Calculated properties

| Crystal | Case | Theory | Instantaneous restoring force experienced by the WF moiety at time 180.44 fs [eV/Å] | Instantaneous restoring force experienced by the WF moiety at time 249.09 fs [eV/Å] |
|---|---|---|---|---|
| initially bare W(110), then modified (added F: 7.1 per nm²) | recoil ejection of WF from the surface, kick along the outward normal to the group WF as a whole with ligands that it shared with its neighbours, which has 10 W-W, 1 W-F and 1 F-W bonds to the surface and whose W lies 1.55 Å below the highest atom, 0.85 nm² cell at 0 K, one trajectory after a recoil of 11.99 eV | r2SCAN molecular dynamics | 1.35 | 0.64 |